DFT results

BeZnSi2P4 (space group I-4), Li on Be's site, in the growth that favours it most
functional: r2SCAN with HSE06 band edges
formation energy E_f of the defect with charge 0 for a Fermi level at the top of the valence band: 1.52 eV
formation energy E_f of the defect with charge -1 for a Fermi level at the top of the valence band: 1.59 eV

La2GeI2 (space group R-3m), B at the Ge position, in the growth that favours it most
functional: r2SCAN+rVV10 with HSE06 band edges
formation energy E_f of the defect with charge 0 for a Fermi level at the top of the valence band: 2.34 eV
formation energy E_f of the defect with charge -1 for a Fermi level at the top of the valence band: 2.99 eV

Mg2Pt3O8 (space group C2/m), F at the O position, site 4i at 0.4 0 0.63, in equilibrium with the phases into which the crystal would decompose
functional: r2SCAN with HSE06 band edges
remark: further charges may be stable
formation energy E_f of the defect with charge +1 for a Fermi level at the top of the valence band: 0.73 eV
formation energy E_f of the defect with charge 0 for a Fermi level at the top of the valence band: 2.21 eV
formation energy E_f of the defect with charge -1 for a Fermi level at the top of the valence band: 4.46 eV

Ca2InGaN2 (space group P4mm), (100) slab, outermost layer a half-occupied layer of CaInN, subsurface CaGaN
functional: r2SCAN meta-GGA
perpendicular relaxation of the outermost calcium atoms away from the slab's central plane: -0.18 angstrom
perpendicular relaxation of the outermost indium atoms away from the slab's central plane: 0.07 angstrom
perpendicular relaxation of the outermost nitrogen atoms away from the slab's central plane: -0.32 angstrom

B27 FeB, (001) slab, outermost layer FeB, subsurface FeB
functional: r2SCAN meta-GGA
average surface stress (fxx + fyy)/2 (positive in tension): 3.4 N/m

MgZn2(AsO4)2 (space group P21/c), Mg on Zn's site, in the growth that favours it most
functional: r2SCAN with HSE06 band edges
formation energy E_f of the defect with charge 0 for a Fermi level at the top of the valence band: -0.04 eV

ZrCo3B2 (space group P6/mmm), (10-11) slab, outermost layer Co, subsurface B
functional: r2SCAN meta-GGA
workfunction: 4.6 eV

Cd3BeS4 (space group P-43m), Be-site vacancy
functional: r2SCAN with HSE06 band edges
remark: further charges may be stable
E_ZPL (electron capture, initial charge -1): 1.51 eV
relaxation energy E_rel (electron capture, initial charge -1): 0.54 eV
mean phonon energy ħω for electron capture at q = -1: 21 meV
lower limit of the Huang-Rhys parameter for electron capture at q = -1: 25.2
classical barrier height Eb for radiationless electron capture at defect charge -1: 0.44 eV
Eem (radiative e⁻ capture, initial charge -1): 0.97 eV

NiPdTe4 (space group P2/m)
functional: r2SCAN+rVV10
energy cost of exfoliation per unit area (ΔE_exf): 37.8 meV/Å^2
E_exf per atom: 171 meV atom⁻¹
Fermi-level DOS of the isolated layer: 0.37 per eV per atom
work function of the layer: 4.57 eV
layer thickness between outermost atomic planes: 2.81 angstrom

scheelite-type AgTcO4, (112) slab, outermost layer O, subsurface O, O and O
functional: r2SCAN meta-GGA
average surface stress (fxx + fyy)/2 (positive in tension): 0.7 N/m

ilmenite CdSnO3 (space group R-3), (10-14) slab, outermost layer O, subsurface 2 O
functional: r2SCAN meta-GGA
γ_surf: 1.1 J/m^2

YVOSe2 (space group C2/m), (100) slab, outermost layer Se, subsurface Se and 2 V
functional: r2SCAN meta-GGA
workfunction: 5.2 eV